First-principles data

Σ3 (110)/(114)[1-10] asymmetric tilt grain boundary in rock-salt TaC by LAK + Landauer transport (remark: the same calculation in r2SCAN missed its lab check on pure metals' clean boundaries) → specific resistance 1.64 fΩ m², mean electron reflection probability (incident from the (110) grain) 64.1 %, mean electron reflection probability (incident from the (114) grain) 62.7 %, Landauer conductance per area 0.3876 ×10¹⁵ S/m²
alpha-quartz silicon dioxide, interstitial boron atom (B$_{i}$), charge +3, C2 symmetry, atom: the defect's B, with 4 O as neighbours by r2SCAN meta-GGA → single-atom (Einstein) wavenumber (stiffest axis, with all other atoms held) 920 cm-1, single-atom (Einstein) wavenumber (middle axis, with all other atoms held) 730 cm-1, single-atom (Einstein) wavenumber (softest axis, with all other atoms held) 708 cm-1
SiO$_{2}$ on a Si(001) substrate (model #2), Si dangling bond (backed by three Si, a model of the Pb1 centre) near the interface, 1.1 Å on the silicon side of interface no. 2 by TASK (remark: one site in one model; one charge is only metastable; the same calculation in HSE06 failed its lab check) → transition level above valence band of Si (+1/0) -0.22 eV
monoclinic hafnium dioxide, interstitial copper atom (Cu$_{i}$), charge state +3 by r2SCAN meta-GGA (remark: such values missed their lab check, which had only other elements; the frozen core may make Hf's shifts 10 to 20% too large) → initial-state Hf 4f binding-energy shift from the perfect crystal (mean over 2 atoms 2.6 Å from the defect's centre) 0.74 eV, initial-state Hf 4f binding-energy shift from the perfect crystal (mean over 2 atoms 3.0 Å from the defect's centre) 0.84 eV, initial-state Hf 4f binding-energy shift from the perfect crystal (mean over 2 atoms 3.3 Å from the defect's centre) 0.66 eV
amorphous In-Ga oxide (In:Ga = 1:5), O vacancy (charge +1; the missing O was bonded to 3 Ga; nearest metals Ga at 1.8 Å, Ga at 1.8 Å, Ga at 2.0 Å, Ga at 3.3 Å and Ga at 3.5 Å) by HSE06 on r²SCAN geometries (remark: not checked against measurements; a learned potential made the glass; this form is never the stable one in HSE06) → standard deviation of the whole ESR pattern from In, Ga and H hyperfine splittings 89.3 mT, standard deviation of the whole ESR pattern from In, Ga and H hyperfine splittings (without the nucleus that adds most) 10.6 mT, participation ratio of the spin (as a share of a cell of about 180 atoms) 0.030
a-InGaZnO (In:Ga:Zn = 2:1:1), O atom (bonded to 2 In and 1 Ga; 2.96 Å from the defect) at an O vacancy holding one H (charge -1; as H on metal; the missing O was bonded to 4 In; nearest metals In at 1.9 Å, In at 2.4 Å, In at 2.7 Å, In at 2.9 Å and In at 3.5 Å) by r2SCAN meta-GGA (remark: not checked against measurements; a learned potential made the glass; it may ionize in a larger cell; metals trap two of the electrons, and in HSE06 such forms are almost never as stable as charge +1; without the cell's charged background, about 0.2 eV higher per unit of positive charge; with the core hole its sign may differ) → initial-state O 1s binding-energy shift (relative to its element's mean in the defect-free film) 0.05 eV, initial-state O 1s binding-energy shift (relative to the same atom without the defect) 0.06 eV
monoclinic indium gallium zinc oxide (InGaZnO$_{4}$) (space group P2/m), pair made of zinc on the gallium site and zinc on the gallium site (Zn$_{Ga}$–Zn$_{Ga}$), Ga and Zn ordered in rows, charge 0, spin 1, about C2h symmetry by HSE06 hybrid DFT → net spin on all the Ga atoms 0.00 electrons, net spin on all the In atoms -0.01 electrons, net spin on all the O atoms 1.98 electrons, net spin on all the Zn atoms 0.03 electrons
an adlayer of iPr-amd on Ni/Si-terminated NiSi(111), 1.54 nm² cell, iPr-amd: N,N'-diisopropylacetamidinate by rev-vdW-DF2 → work function (0.6 per nm²) 4.18 eV, mean Bader charge per adsorbate (0.6 per nm²) -1.96 e, work function (1.3 per nm²) 3.34 eV, mean Bader charge per adsorbate (1.3 per nm²) -0.71 e, work function (1.9 per nm²) 2.92 eV, mean Bader charge per adsorbate (1.9 per nm²) -0.75 e
reaction Rh(CH2CHCHCH2)(Cp)* + O* → Rh(CH2CHCHCH)(Cp)* + OH* on Rh(111) by rev-vdW-DF2 → C-H distance in the transition state (breaking bond) 1.31 Å, H-O distance in the transition state (forming bond) 1.39 Å, magnitude of the transition state's imaginary frequency (rigid slab) 1266 cm-1, net Bader charge on the adsorbate in the transition state -0.76 e, zero-point correction to the forward barrier -0.22 eV
the Ir vacancy on fcc Ir(331), ideal cut by RPBE + transition-state theory with r²SCAN vibrations (remark: the same calculation in r2SCAN missed its lab check on pure metals' adatoms) → log10 of the defect's own diffusion coefficient in cm²/s at 300 °C (across [-110]) -18.1, log10 of the surface mass-transport diffusivity δD in cm³/s at 100 °C (across [-110]) -45.0, log10 of the surface mass-transport diffusivity δD in cm³/s at 300 °C (across [-110]) -32.2, log10 of the surface mass-transport diffusivity δD in cm³/s at 400 °C (across [-110]) -28.6
otherwise H-covered 3C-SiC(001)-2×1, band of the Si-C stretch of CH bonded to C and Si (mixed with the motion of the slab's own bonds; 2 modes per cell) at the reacting site after the step C2H2(g) → C2H2* (at the two atoms of one dimer (bare Si and bare Si)), slab model with a cell area of 1.5 nm² by rev-vdW-DF2 (remark: the product may have lower forms; less sure, as it couples to atoms that were held) → harmonic wavenumber (intensity-weighted mean) 702 cm-1
LaPdTl (space group P-62m), r2SCAN structure by r²SCAN+SOC → product ρλ of resistivity and mean free path (constant mean free path, along a) 30.5 ×10⁻¹⁶ Ω m², product ρλ of resistivity and mean free path (constant mean free path, along c) 13.5 ×10⁻¹⁶ Ω m², product ρλ of resistivity and mean free path (constant mean free path, from the conductivity's mean over directions) 21.4 ×10⁻¹⁶ Ω m²
N dangling bond (backed by three Ga) near the interface of Al2O3 on GaN(0001), interface 2 (Al2O3 on N-polar GaN(000-1)), 1.3 Å into the GaN by HSE06 hybrid DFT (remark: one site in one model) → net spin moment (charge state 0) 1 μB, length of the N atom's shortest bond, to Ga (charge state 0) 1.931 Å, intrinsic atomic orbital (IAO) charge of the N atom (charge state 0) -0.57 e, largest Hirshfeld spin of one atom, on N (charge state 0) 0.76 μB
amorphous Al2O3 with 7.2 OH per nm², inhibitor layer of bis(dimethylamino)dimethylsilane (bound by SiMe2(NMe2)2 + H* → SiC4H12N* + C2H7N), 1.11 nm² cell by HSE06-D3(BJ)//r²SCAN+rVV10 (remark: r2SCAN+rVV10 missed its lab check on layers' densities and losses; one patch of a glass that a learned potential made; the full layer is bonded otherwise than a lone molecule; the slab has a lower form) → saturation coverage (until sites run out or further molecules gain over 0.6 eV less than the first) 1.8 molecules per nm²
ring opening of SiF$_{2}$O(SiH$_{2}$O), a cluster model of strained SiO$_{2}$, by OH⁻ in aqueous solution at the Si–O bond of SiF$_{2}$-O, extra explicit waters: 3, etchant: 1 M, mechanism: associative by PBE0-D3(BJ)/SMD//B3LYP-D4 (remark: this method missed its lab check; rough, as its top isn't a saddle) → Gibbs energy barrier at 25 °C (largest rise from the reactants or any minimum reached first) 37.0 kJ/mol, log10 of the Eyring rate per bond in s⁻¹ (25 °C, 1 mol/L of etchant) 6.3
clean (110) facet of W, reaction [C5H4N]* + HfCp2Me2 → Me* + [C5H4N]Hf(C5H5)2Me* (HfCp2Me2 = bis(cyclopentadienyl)dimethylhafnium) at a full inhibitor layer of pyridine (bound by pyridine → C5H4N* + ½ H2; 4.7 per nm²), 1.48 nm² periodic slab, gas held at 10 Pa by transition-state theory on optB88-vdW//r²SCAN+rVV10 (remark: not checked against measurements; a higher saddle may lie on the way; from a constrained structure, not a true saddle; with estimated vibrations) → Arrhenius activation energy of the reaction from the adsorbed state (250 °C) 2.63 eV, log10 of the rate constant of the reaction from the adsorbed state in s⁻¹ (250 °C) -15.3, log10 of the reverse rate constant in s⁻¹ (250 °C) 9.1, log10 of the forward rate per site in s⁻¹, ignoring the reverse reaction (250 °C) -22.2